Relaxed structures from a DFT study of one NO molecule in amorphous As2Se3

They can include metastable forms, forms that only their symmetry keeps from distorting, and reference structures, such as a clean host or a free molecule. Many lattices were held, and may come from another functional. Learned potentials proposed many of the starting structures, and made any amorphous part.

A cell of the film with one added NO (42 As, 1 N, 1 O and 63 Se atoms, net moment 1 μB), relaxed in r2SCAN+rVV10:
107
Lattice="14.9012 -0.2211 -0.0206 -0.2177 14.3998 -0.0265 -0.032 -0.0269 14.0221" pbc="T T T"
As 11.009 9.753 0.108
Se 1.746 12.012 0.179
As 5.661 6.136 0.434
As 12.359 3.579 0.518
As 4.622 1.23 0.703
As 2.085 4.161 0.878
As 1.097 0.558 1.026
As 9.37 5.34 1.2
Se 1.32 6.433 1.4
Se 13.585 11.927 1.743
Se 6.363 10.685 1.848
Se 0.551 2.78 2.082
Se 4.125 3.74 2.234
Se 8.36 2.452 2.346
Se 9.525 7.503 2.288
As 4 10.469 2.372
As 8.719 12.601 2.446
Se 10.852 13.829 2.703
Se 3.431 0.045 2.771
As -0.16 10.269 2.804
As 7.189 7.487 2.863
As 6.676 0.91 3.031
Se 12.644 8.92 3.034
As 10.532 2.711 3.447
As 13.239 6.575 3.393
Se 4.084 8.287 3.416
Se 0.733 6.887 3.634
Se 9.352 10.655 3.777
As 7.124 9.754 3.934
As 3.399 2.107 3.953
Se 14.721 0.137 4.25
Se 7.444 13.527 4.249
Se 13.542 3.51 4.497
Se 3.835 11.508 4.555
Se 10.823 0.657 4.715
Se 5.628 1.936 4.944
As 7.326 5.98 4.9
As 13.169 12.632 4.943
Se 0.145 11.321 4.965
Se 9.994 4.261 5.193
As 4.234 9.367 5.622
Se 5.07 6.234 5.662
Se 12.761 6.744 5.745
As 13.777 1.561 5.9
As 12.215 4.481 6.23
Se 8.671 7.579 6.2
Se 1.956 9.078 6.391
Se 11.842 9.844 6.581
Se 1.11 2.318 6.831
Se 2.001 5.468 7.026
Se 2.365 13.484 7.002
As 8.523 1.01 7.143
As 4.954 4.207 7.07
Se 13.151 13.197 7.306
Se 7.323 3.991 7.538
Se 5.678 11.836 7.544
Se 9.12 13.134 7.495
As 13.584 10.85 7.925
As 7.205 8.175 8.024
Se 10.38 2.212 8.091
As 0.436 4.114 8.285
As 2.195 7.575 8.267
As 10.895 9.039 8.647
As 1.25 0.14 8.723
Se 8.643 10 8.681
As 3.891 12.817 8.746
N 11.542 6.201 8.794
Se -0.132 7.783 8.841
Se 6.97 0.799 9.009
As 7.348 12.853 9.066
O 10.685 5.54 9.248
Se 4.605 5.105 9.27
Se 3.021 1.606 9.611
As 2.59 10.864 9.557
As 6.908 4.686 9.846
Se 7.896 6.895 9.944
Se 12.147 10.682 9.89
Se 13.234 1.338 10.003
As 10.849 0.936 10.088
Se 0.862 12.39 10.243
Se 1.496 3.24 10.313
As 12.885 3.606 10.814
As 0.312 8.721 11.046
As 10.501 2.997 11.501
Se 4.059 10.831 11.516
As 4.012 7.515 11.707
As 9.295 12.062 11.741
Se 13.167 7.507 11.789
As 6.406 -0.043 12.013
Se 1.665 6.948 12.002
Se 9.919 8.783 12.193
Se 4.552 5.253 12.402
As 2.999 12.876 12.386
Se 8.07 10.159 12.65
Se 6.206 2.141 12.809
Se 14.064 3.613 12.885
Se 8.353 13.936 12.95
Se 14.202 -0.033 13.305
Se 2.569 1.403 13.371
Se 7.762 5.665 13.429
As 14.285 11.998 13.411
Se 11.114 12.092 13.365
Se 10.936 1.87 13.555
Se 11.191 5.528 13.711
Se 4.957 8.373 13.773
Se 13.128 8.569 13.898
Se 4.962 13.19 13.898

A cell of the film with one added NO (42 As, 1 N, 1 O and 63 Se atoms, net moment 1 μB), relaxed in r2SCAN+rVV10:
107
Lattice="14.9012 -0.2211 -0.0206 -0.2177 14.3998 -0.0265 -0.032 -0.0269 14.0221" pbc="T T T"
As 10.995 9.761 0.133
Se 1.757 11.997 0.16
As 12.362 3.622 0.491
As 5.63 6.142 0.459
As 4.63 1.22 0.689
As 2.079 4.16 0.863
As 1.101 0.545 0.981
As 9.364 5.339 1.207
Se 1.302 6.429 1.399
Se 13.598 11.932 1.732
Se 6.358 10.681 1.856
Se 0.527 2.761 2.023
Se 4.1 3.733 2.242
Se 9.526 7.508 2.283
Se 8.343 2.482 2.382
As 3.996 10.47 2.388
As 8.716 12.606 2.444
Se 3.427 0.026 2.74
Se 10.85 13.829 2.696
As -0.152 10.276 2.803
As 7.195 7.486 2.876
As 6.671 0.913 3.041
Se 12.651 8.927 3.055
As 10.537 2.707 3.448
As 13.249 6.588 3.435
Se 4.084 8.287 3.429
Se 0.748 6.898 3.639
Se 9.351 10.661 3.776
As 3.371 2.079 3.937
As 7.125 9.755 3.944
Se 14.751 0.139 4.225
Se 7.446 13.531 4.252
Se 13.563 3.501 4.432
Se 3.849 11.507 4.572
Se 10.832 0.651 4.714
Se 5.591 1.919 4.949
As 7.352 5.983 4.913
As 13.193 12.647 4.933
Se 0.168 11.335 4.956
Se 10.039 4.269 5.198
As 4.236 9.362 5.636
Se 5.091 6.23 5.661
Se 12.811 6.724 5.795
As 13.804 1.575 5.861
As 12.271 4.438 6.208
Se 8.696 7.598 6.197
Se 1.953 9.085 6.404
Se 11.865 9.874 6.597
Se 1.125 2.337 6.826
Se 2.005 5.485 7.047
Se 2.374 13.488 6.999
As 8.522 0.985 7.14
As 4.959 4.214 7.077
Se 13.178 13.233 7.29
Se 7.332 3.964 7.529
Se 5.686 11.813 7.541
Se 9.132 13.114 7.492
As 13.61 10.892 7.926
Se 10.358 2.207 8.096
As 7.274 8.138 8.07
As 0.447 4.114 8.299
As 2.179 7.589 8.287
O 10.948 5.835 8.441
As 1.271 0.154 8.722
As 10.964 9.071 8.69
Se 8.681 9.978 8.732
As 3.906 12.814 8.737
Se 14.753 7.601 8.843
Se 6.972 0.767 9.007
As 7.361 12.823 9.061
Se 4.644 5.124 9.28
Se 3.048 1.617 9.598
N 10.62 5.657 9.555
As 2.6 10.867 9.553
As 6.934 4.628 9.846
Se 12.183 10.767 9.897
Se 13.229 1.42 9.977
Se 7.981 6.817 9.972
As 10.865 0.922 10.079
Se 0.886 12.406 10.245
Se 1.521 3.24 10.317
As 12.777 3.672 10.792
As 0.318 8.749 11.072
As 10.445 2.952 11.528
Se 4.079 10.83 11.505
As 4.008 7.523 11.718
As 9.31 12.071 11.747
Se 13.165 7.542 11.796
As 6.415 -0.048 11.997
Se 1.661 6.961 12.01
Se 9.904 8.797 12.215
Se 4.546 5.259 12.415
As 3.014 12.872 12.377
Se 8.063 10.184 12.661
Se 6.204 2.137 12.785
Se 14.03 3.686 12.824
Se 8.368 13.96 12.932
Se 14.221 -0.06 13.248
Se 2.589 1.401 13.346
As 14.292 11.973 13.395
Se 11.117 12.097 13.386
Se 7.724 5.64 13.46
Se 10.973 1.853 13.578
Se 11.135 5.524 13.66
Se 4.95 8.383 13.783
Se 13.106 8.56 13.926
Se 4.977 13.188 13.894

A cell of the film with one added NO (42 As, 1 N, 1 O and 63 Se atoms, net moment 1 μB), relaxed in r2SCAN+rVV10:
107
Lattice="14.9012 -0.2211 -0.0206 -0.2177 14.3998 -0.0265 -0.032 -0.0269 14.0221" pbc="T T T"
As 10.811 9.697 0.148
As 12.101 3.852 0.305
As 5.513 6.138 0.301
Se 1.697 12.154 0.306
As 8.911 5.345 0.505
As 4.535 1.394 0.684
As 1.828 4.273 0.927
As 0.977 0.67 1.079
Se 1.073 6.544 1.52
Se 6.231 10.628 1.812
Se 13.495 11.88 1.792
Se 9.436 7.221 1.998
Se 0.288 2.852 2.095
Se 3.908 3.937 2.25
Se 8.538 2.466 2.401
As 8.586 12.636 2.408
As 3.902 10.435 2.494
Se 3.456 0.202 2.734
As 7.144 7.407 2.709
Se 10.79 13.724 2.705
As 14.676 9.995 2.788
As 6.692 1.09 3.016
Se 12.557 8.89 3.073
As 10.729 2.559 3.515
Se 4.015 8.25 3.529
As 13.16 6.587 3.625
Se 9.267 10.675 3.671
Se 0.651 6.959 3.801
As 7.1 9.645 3.844
As 3.347 2.256 3.952
Se 7.312 13.61 4.205
Se 14.881 0.181 4.319
Se 13.623 3.53 4.668
As 7.421 5.913 4.714
Se 3.968 11.477 4.679
Se 10.887 0.478 4.78
Se 5.585 2.134 4.91
Se 0.256 11.325 4.91
As 13.312 12.685 4.976
Se 10.129 4.228 5.116
Se 5.224 6.186 5.652
As 4.34 9.322 5.722
Se 8.863 7.579 5.802
As 13.954 1.566 6.017
Se 12.78 6.732 6.005
As 12.211 4.441 6.375
Se 12.225 9.878 6.517
Se 2.066 9.184 6.595
Se 1.285 2.381 6.921
As 8.565 0.808 7.07
Se 2.432 13.476 7.106
As 5.127 4.305 7.245
Se 2.169 5.577 7.174
Se 7.483 3.73 7.313
Se 13.322 13.246 7.348
Se 9.138 12.917 7.428
Se 5.679 11.757 7.599
Se 10.447 2.018 7.995
As 7.843 7.703 7.987
As 13.859 10.931 7.958
As 0.613 4.173 8.377
As 2.206 7.658 8.457
As 11.286 8.982 8.566
Se 8.985 9.741 8.583
As 1.377 0.225 8.806
As 3.945 12.775 8.847
Se 14.739 7.602 8.875
Se 7.068 0.654 8.995
As 7.42 12.709 9.07
Se 5.342 5.378 9.394
Se 9.141 6.255 9.413
As 7.568 4.423 9.646
Se 3.185 1.641 9.71
O 5.4 9.086 9.734
As 2.584 10.893 9.75
Se 13.323 1.432 9.945
Se 12.356 10.719 9.858
As 11.009 0.747 9.98
N 6.191 8.381 10.229
Se 1.685 3.307 10.399
Se 0.898 12.493 10.359
As 12.704 3.676 10.677
As 0.07 8.767 11.132
As 10.4 2.788 11.341
Se 4.014 10.948 11.736
Se 12.885 7.553 11.767
As 9.267 12.097 11.766
As 3.537 7.345 11.861
As 6.368 0.052 12.004
Se 9.864 8.876 12.098
Se 1.209 6.915 12.203
Se 7.947 10.179 12.516
As 2.948 13.007 12.496
Se 4.016 5.117 12.629
Se 6.141 2.26 12.667
Se 13.876 3.754 12.764
Se 7.43 6.283 12.891
Se 8.332 14.008 12.92
Se 10.809 5.52 13.12
Se 14.07 -0.016 13.41
Se 2.439 1.536 13.411
Se 10.849 1.922 13.517
As 14.254 12.025 13.494
Se 10.998 12.062 13.489
Se 4.552 8.305 13.866
Se 12.898 8.455 13.964
Se 4.929 13.384 13.986

A cell of the film with one added NO (42 As, 1 N, 1 O and 63 Se atoms, net moment 1 μB), relaxed in r2SCAN+rVV10:
107
Lattice="14.9012 -0.2211 -0.0206 -0.2177 14.3998 -0.0265 -0.032 -0.0269 14.0221" pbc="T T T"
Se 4.977 13.419 -0.031
As 10.833 9.733 0.164
As 12.108 3.888 0.273
As 5.494 6.152 0.282
Se 1.695 12.184 0.351
As 8.904 5.363 0.481
As 4.545 1.406 0.681
As 1.846 4.285 0.927
As 0.991 0.688 1.098
Se 1.095 6.554 1.527
Se 6.226 10.649 1.821
Se 13.499 11.852 1.822
Se 9.441 7.234 1.978
Se 0.302 2.881 2.1
Se 3.929 3.942 2.243
Se 8.585 2.448 2.353
As 8.621 12.625 2.372
As 3.914 10.524 2.58
Se 3.482 0.205 2.739
As 7.149 7.415 2.683
Se 10.822 13.714 2.693
As 14.704 9.968 2.795
As 6.724 1.094 2.961
Se 12.582 8.868 3.078
As 10.753 2.546 3.508
Se 4.007 8.306 3.545
As 13.175 6.564 3.628
Se 9.287 10.671 3.653
Se 0.666 6.942 3.812
As 7.117 9.645 3.833
As 3.389 2.26 3.954
Se 7.333 13.612 4.152
Se -0.002 0.396 4.33
Se 13.624 3.513 4.683
As 7.411 5.902 4.676
Se 10.902 0.464 4.772
Se 4.101 11.498 4.785
Se 5.643 2.14 4.866
Se 0.295 11.298 4.918
As 13.352 12.662 4.962
Se 10.123 4.205 5.107
Se 5.207 6.156 5.592
Se 8.855 7.551 5.804
As 4.398 9.299 5.762
As 13.971 1.543 6.023
Se 12.776 6.708 6.005
As 12.197 4.419 6.379
Se 12.226 9.861 6.513
Se 2.125 9.196 6.652
Se 1.303 2.361 6.909
As 8.548 0.785 7.019
As 5.098 4.267 7.184
Se 2.159 5.574 7.166
Se 2.493 13.428 7.154
Se 7.456 3.704 7.302
Se 13.341 13.229 7.332
Se 9.1 12.886 7.365
Se 5.652 11.466 7.878
Se 10.412 1.994 7.992
As 7.796 7.711 7.955
As 13.856 10.915 7.956
As 0.616 4.146 8.364
As 2.198 7.629 8.484
As 11.279 8.97 8.561
Se 8.973 9.728 8.575
As 1.406 0.2 8.817
Se 6.988 0.593 8.893
Se 14.72 7.591 8.859
As 3.934 12.697 8.957
As 7.464 12.695 9.083
Se 5.265 5.337 9.329
Se 9.048 6.265 9.424
As 7.495 4.412 9.628
N 5.172 9.024 9.634
Se 3.194 1.639 9.719
Se 12.338 10.718 9.846
As 2.522 10.862 9.835
Se 13.315 1.41 9.939
As 10.999 0.734 9.976
O 6.146 8.723 10.213
Se 1.679 3.292 10.396
Se 0.87 12.519 10.406
As 12.698 3.664 10.645
As 0.04 8.782 11.105
As 10.395 2.783 11.328
As 3.522 7.389 11.845
Se 12.861 7.563 11.759
Se 3.985 10.926 11.79
As 9.312 12.152 11.799
As 6.369 0.055 11.999
Se 9.839 8.931 12.133
Se 1.2 6.948 12.191
As 2.946 13.007 12.53
Se 6.122 2.266 12.644
Se 4.021 5.151 12.578
Se 7.973 10.291 12.594
Se 13.877 3.788 12.726
Se 7.413 6.305 12.879
Se 8.347 14.077 12.913
Se 10.792 5.535 13.079
Se 2.442 1.543 13.417
Se 14.061 0.003 13.463
Se 10.867 1.943 13.509
As 14.256 12.044 13.523
Se 11.045 12.107 13.521
Se 4.539 8.324 13.857
Se 12.901 8.459 13.955

A cell of the film with one added NO (42 As, 1 N, 1 O and 63 Se atoms, net moment 1 μB), relaxed in r2SCAN+rVV10:
107
Lattice="14.9012 -0.2211 -0.0206 -0.2177 14.3998 -0.0265 -0.032 -0.0269 14.0221" pbc="T T T"
Se 4.993 13.434 0.014
As 10.932 9.841 0.139
As 12.339 3.66 0.325
As 5.608 6.246 0.419
Se 1.755 12.156 0.374
As 4.608 1.472 0.627
As 1.798 4.349 0.727
As 1.083 0.721 1.129
As 9.211 5.382 1.138
Se 1.016 6.594 1.378
Se 13.524 11.845 1.816
Se 8.881 2.007 1.881
Se 3.919 4.093 1.945
Se 6.213 10.73 1.905
Se 0.4 2.928 2.055
Se 9.462 7.573 2.191
As 8.62 12.623 2.455
As 3.885 10.602 2.606
As 6.833 1.102 2.678
As 7.145 7.528 2.804
As 14.678 9.921 2.785
Se 10.886 13.563 2.84
Se 3.619 0.444 2.89
Se 12.528 8.912 3.096
As 10.805 2.437 3.333
As 13.054 6.561 3.482
Se 3.933 8.357 3.503
Se 0.555 6.86 3.679
Se 9.203 10.723 3.839
As 3.696 2.6 3.875
As 7.019 9.742 3.957
Se 6.141 2.869 4.14
Se 7.308 13.731 4.138
Se 14.826 0.114 4.27
Se 13.606 3.472 4.682
Se 10.876 0.485 4.788
Se 9.991 4.13 4.813
As 7.368 6.021 4.822
Se 4.052 11.524 4.835
Se 0.274 11.211 4.927
As 13.324 12.568 4.931
Se 5.079 6.148 5.531
As 4.306 9.288 5.749
Se 12.591 6.649 5.845
As 13.908 1.469 6.003
Se 8.643 7.716 6.058
As 12.008 4.364 6.208
O 4.625 0.976 6.371
N 5.443 0.166 6.589
Se 2.04 9.094 6.621
Se 12.059 9.783 6.567
Se 1.264 2.202 6.844
As 8.458 0.851 7.018
As 4.976 4.215 7.074
Se 2.056 5.47 7.052
Se 2.19 13.146 7.163
Se 9.015 12.948 7.329
Se 13.23 13.152 7.301
Se 7.358 3.808 7.358
As 13.737 10.835 7.944
Se 5.6 11.378 7.931
Se 10.304 2.092 7.978
As 7.459 7.974 8.149
As 0.591 3.985 8.295
As 2.178 7.489 8.416
As 11.121 8.937 8.636
Se 8.853 9.845 8.762
As 1.272 0.029 8.859
Se 6.931 0.62 8.931
Se 14.723 7.488 8.874
As 3.847 12.671 8.867
As 7.399 12.696 9.057
Se 4.912 5.248 9.238
Se 3.136 1.427 9.674
As 7.171 4.494 9.687
Se 8.524 6.497 9.714
Se 13.223 1.368 9.941
Se 12.269 10.654 9.88
As 2.54 10.839 9.871
As 10.863 0.86 9.978
Se 1.683 3.156 10.316
Se 0.833 12.425 10.501
As 12.711 3.664 10.585
As 0.172 8.728 11.083
As 10.411 2.912 11.379
As 3.883 7.575 11.749
As 9.29 12.098 11.697
Se 13.031 7.511 11.829
Se 4.061 10.932 11.774
As 6.354 -0.031 11.995
Se 1.543 6.997 12.095
Se 9.843 8.844 12.245
Se 4.452 5.33 12.428
Se 6.167 2.208 12.61
Se 13.958 3.86 12.616
Se 7.999 10.246 12.617
As 2.983 13 12.552
Se 8.348 14.011 12.85
Se 7.665 5.774 13.339
Se 11.101 12.146 13.331
Se 2.485 1.511 13.381
Se 11.087 1.811 13.369
Se 14.143 0.016 13.527
Se 10.968 5.484 13.549
As 14.332 12.046 13.542
Se 4.855 8.471 13.777
Se 12.993 8.553 13.938

A cell of the film with one added NO (42 As, 1 N, 1 O and 63 Se atoms, net moment 1 μB), relaxed in r2SCAN+rVV10:
107
Lattice="14.9012 -0.2211 -0.0206 -0.2177 14.3998 -0.0265 -0.032 -0.0269 14.0221" pbc="T T T"
Se 4.984 13.384 0.004
As 10.965 9.812 0.122
Se 1.753 12.136 0.339
As 12.34 3.614 0.377
As 5.637 6.214 0.418
As 4.601 1.43 0.672
As 1.86 4.32 0.756
As 1.082 0.703 1.123
As 9.262 5.375 1.192
Se 1.078 6.571 1.383
Se 13.544 11.856 1.8
Se 8.818 2.028 1.908
Se 6.277 10.7 1.875
Se 3.95 4.019 2.009
Se 0.432 2.913 2.068
Se 9.477 7.573 2.225
As 8.681 12.604 2.445
As 3.931 10.521 2.488
As 6.816 1.041 2.718
As 7.151 7.524 2.821
As 14.7 9.949 2.795
Se 10.918 13.609 2.813
Se 3.593 0.357 2.898
Se 12.559 8.913 3.084
As 10.757 2.469 3.339
As 13.097 6.564 3.465
Se 3.986 8.31 3.47
Se 0.598 6.868 3.674
Se 9.248 10.703 3.848
As 3.668 2.481 3.94
As 7.048 9.752 3.954
Se 7.358 13.658 4.134
Se 6.112 2.777 4.207
Se 14.802 0.115 4.277
Se 13.581 3.479 4.64
Se 3.958 11.514 4.697
Se 10.866 0.507 4.771
As 7.352 6.004 4.834
Se 9.969 4.142 4.862
Se 0.242 11.241 4.945
As 13.284 12.584 4.958
Se 5.08 6.162 5.585
As 4.279 9.325 5.694
Se 12.611 6.665 5.825
As 13.853 1.486 5.977
Se 8.659 7.664 6.086
O 5.374 0.211 6.158
As 12.023 4.387 6.201
N 4.391 0.792 6.429
Se 2.012 9.095 6.551
Se 12.034 9.798 6.569
Se 1.205 2.246 6.841
Se 2.047 5.465 7.038
As 8.43 0.876 7.101
As 4.983 4.175 7.063
Se 2.257 13.287 7.135
Se 13.235 13.166 7.327
Se 7.36 3.843 7.416
Se 9.033 12.987 7.411
Se 5.599 11.574 7.787
Se 10.314 2.111 7.964
As 13.711 10.835 7.959
As 7.397 8.018 8.112
As 0.524 4.044 8.277
As 2.195 7.513 8.364
As 11.079 8.94 8.628
Se 8.819 9.868 8.727
As 1.27 0.134 8.828
Se 14.749 7.497 8.865
As 3.854 12.721 8.886
Se 7.002 0.665 9.073
As 7.386 12.728 9.105
Se 4.81 5.161 9.244
Se 3.102 1.551 9.663
As 7.092 4.527 9.741
Se 8.355 6.588 9.791
As 2.518 10.864 9.795
Se 12.236 10.642 9.887
As 10.829 0.913 9.998
Se 13.199 1.38 9.952
Se 1.586 3.216 10.32
Se 0.825 12.456 10.431
As 12.756 3.678 10.641
As 0.235 8.715 11.079
As 10.423 2.979 11.391
As 3.939 7.554 11.725
Se 4.04 10.908 11.705
As 9.292 12.09 11.712
Se 13.097 7.5 11.832
As 6.386 -0.028 12.037
Se 1.602 6.976 12.071
Se 9.886 8.809 12.224
Se 4.515 5.304 12.401
As 2.991 12.981 12.528
Se 8.04 10.204 12.618
Se 6.204 2.197 12.702
Se 13.981 3.801 12.688
Se 8.349 13.95 12.939
Se 11.123 12.122 13.322
Se 2.5 1.493 13.391
Se 11.032 1.83 13.375
Se 7.713 5.729 13.382
Se 14.147 0.022 13.508
As 14.325 12.049 13.515
Se 11.045 5.502 13.637
Se 4.903 8.443 13.76
Se 13.05 8.562 13.932

A cell of the film with one added NO (42 As, 1 N, 1 O and 63 Se atoms, net moment 1 μB), relaxed in r2SCAN+rVV10:
107
Lattice="14.9012 -0.2211 -0.0206 -0.2177 14.3998 -0.0265 -0.032 -0.0269 14.0221" pbc="T T T"
As 10.958 9.763 0.054
As 5.65 6.01 0.341
Se 1.668 12.084 0.273
As 12.397 3.539 0.552
As 4.602 1.244 0.796
As 2.131 4.222 0.966
As 1.074 0.607 1.052
As 9.292 5.28 1.141
Se 1.34 6.482 1.524
Se 13.458 11.803 1.721
Se 6.212 10.833 1.812
Se 0.561 2.843 2.106
Se 9.443 7.469 2.154
Se 8.229 2.398 2.267
Se 4.157 3.708 2.316
As 8.743 12.682 2.347
As 14.724 9.919 2.641
As 3.931 10.749 2.631
Se 10.945 13.836 2.623
As 7.099 7.508 2.689
Se 3.371 0.017 2.821
As 6.687 0.765 3.113
Se 12.619 8.858 3.094
As 10.423 2.812 3.22
Se 9.368 10.549 3.35
As 13.246 6.553 3.541
Se 4.029 8.478 3.492
Se 0.745 6.955 3.753
As 7.133 9.771 3.771
As 3.409 2.065 4.026
Se 0.016 0.371 4.244
Se 7.628 13.47 4.314
Se 10.875 0.812 4.514
Se 13.547 3.478 4.472
As 7.285 5.98 4.689
Se 0.462 11.246 4.732
As 13.496 12.546 4.811
Se 4.193 11.608 4.871
Se 5.629 1.81 5.006
Se 9.968 4.296 5.053
Se 5.025 6.171 5.462
O 10.585 12.047 5.66
As 13.783 1.504 5.832
As 4.403 9.345 5.752
Se 12.791 6.617 5.914
Se 8.67 7.573 5.944
N 10.819 13.102 6.118
As 12.131 4.34 6.191
Se 12.323 9.678 6.532
Se 2.118 9.142 6.573
Se 1.083 2.312 6.846
As 4.927 4.223 6.978
Se 2.022 5.488 7.017
Se 2.352 13.456 7.097
Se 13.424 13.113 7.207
As 8.394 0.864 7.311
Se 7.306 3.847 7.292
Se 5.613 11.704 7.863
As 7.482 7.981 8
As 13.875 10.814 7.989
Se 10.2 2.223 8.136
Se 8.979 13.1 8.058
As 0.43 4.147 8.267
As 2.25 7.521 8.357
Se 8.935 9.846 8.489
As 11.193 8.906 8.55
As 1.249 0.215 8.766
Se -0.091 7.745 8.873
As 3.762 12.746 8.916
Se 6.714 0.834 9.088
Se 4.841 5.25 9.15
As 7.051 12.911 9.444
Se 3.032 1.689 9.612
As 7.106 4.529 9.62
Se 8.451 6.537 9.661
As 2.414 10.847 9.73
Se 12.281 10.663 9.81
Se 13.219 1.551 9.931
As 10.857 1.052 10.14
Se 1.525 3.342 10.301
Se 0.777 12.49 10.386
As 12.855 3.782 10.841
As 0.28 8.681 11.093
As 10.495 3.117 11.535
As 3.949 7.487 11.732
Se 3.932 10.81 11.653
As 9.216 12.059 11.716
Se 13.117 7.46 11.771
As 6.297 0.045 12.087
Se 1.611 6.915 12.081
Se 9.887 8.811 12.124
Se 4.556 5.205 12.277
As 2.951 12.901 12.475
Se 7.999 10.129 12.598
Se 14.073 3.659 12.892
Se 8.299 13.982 12.886
Se 6.199 2.208 12.969
Se 14.16 0.02 13.346
Se 7.762 5.641 13.313
Se 11.034 12.108 13.341
Se 2.581 1.463 13.428
As 14.244 12.047 13.415
Se 10.936 1.895 13.531
Se 11.238 5.523 13.831
Se 4.915 8.26 13.819
Se 13.082 8.602 13.825
Se 4.921 13.211 13.969

A cell of the film with one added NO (42 As, 1 N, 1 O and 63 Se atoms, net moment 1 μB), relaxed in r2SCAN+rVV10:
107
Lattice="14.9012 -0.2211 -0.0206 -0.2177 14.3998 -0.0265 -0.032 -0.0269 14.0221" pbc="T T T"
As 10.95 9.565 0.096
Se 1.635 12.064 0.091
As 5.631 6.053 0.326
As 12.285 3.464 0.452
As 4.574 1.199 0.622
As 2.08 4.191 0.82
As 1.041 0.592 0.975
As 9.286 5.28 1.185
Se 1.3 6.458 1.353
Se 6.297 10.711 1.745
Se 13.557 11.933 1.71
Se 0.516 2.831 2.002
Se 4.097 3.727 2.189
Se 9.426 7.454 2.233
Se 8.316 2.349 2.264
As 3.946 10.547 2.332
As 8.685 12.576 2.392
Se 3.384 0.012 2.679
As 7.071 7.485 2.716
As -0.137 10.271 2.699
Se 10.82 13.788 2.698
Se 12.654 8.925 2.93
As 6.625 0.824 2.977
Se 4.002 8.336 3.325
As 10.492 2.634 3.354
As 13.213 6.584 3.356
Se 0.71 6.899 3.59
Se 9.297 10.593 3.676
As 7.051 9.735 3.82
As 3.347 2.073 3.871
Se 14.693 0.151 4.165
Se 7.404 13.463 4.215
Se 13.5 3.486 4.444
Se 3.883 11.528 4.542
Se 10.776 0.631 4.703
As 7.211 5.94 4.705
Se 0.206 11.328 4.844
As 13.195 12.605 4.841
Se 5.564 1.871 4.871
Se 9.969 4.332 4.966
Se 4.959 6.173 5.469
As 4.228 9.348 5.555
Se 12.756 6.73 5.72
As 13.769 1.546 5.853
Se 8.564 7.562 5.969
As 12.126 4.471 6.128
Se 11.901 9.854 6.337
Se 1.949 9.093 6.351
Se 1.107 2.31 6.758
As 4.83 4.187 6.928
Se 1.961 5.484 6.926
As 8.425 0.91 7.035
Se 2.411 13.454 6.956
Se 13.175 13.175 7.208
Se 7.209 3.839 7.262
Se 5.724 11.725 7.546
Se 9.196 13.123 7.493
As 13.595 10.798 7.773
Se 10.178 2.356 7.875
As 7.284 7.984 7.971
As 0.449 4.101 8.218
As 2.178 7.558 8.202
As 10.972 8.823 8.326
Se 8.755 9.803 8.56
As 1.276 0.1 8.665
As 3.931 12.761 8.705
Se 14.754 7.553 8.761
Se 6.949 0.695 8.962
As 7.408 12.776 9.038
Se 4.697 5.165 9.12
Se 3.037 1.583 9.55
As 2.615 10.814 9.509
As 6.972 4.506 9.597
Se 13.114 1.748 9.703
Se 8.222 6.569 9.676
Se 12.14 10.419 9.687
As 10.738 1.268 9.931
N 13.192 13.703 10.139
Se 1.534 3.239 10.238
Se 0.873 12.343 10.151
As 12.808 3.933 10.793
O 12.345 13.23 10.814
As 0.3 8.687 10.998
As 10.422 3.306 11.382
Se 4.008 10.811 11.516
As 3.989 7.459 11.626
Se 13.164 7.466 11.75
As 9.316 11.968 11.774
Se 1.642 6.896 11.932
As 6.156 14.271 11.934
Se 9.965 8.719 12.07
Se 4.567 5.194 12.26
As 2.928 12.877 12.305
Se 8.058 10.016 12.532
Se 6.186 2.068 12.716
Se 13.997 3.633 12.83
Se 8.303 13.84 12.931
Se 14.081 0.053 13.336
Se 2.518 1.411 13.303
Se 10.802 1.942 13.298
Se 7.754 5.628 13.35
As 14.155 12.068 13.359
Se 10.997 11.958 13.545
Se 4.921 8.294 13.706
Se 4.881 13.171 13.847
Se 11.219 5.533 13.853
Se 13.138 8.515 13.873
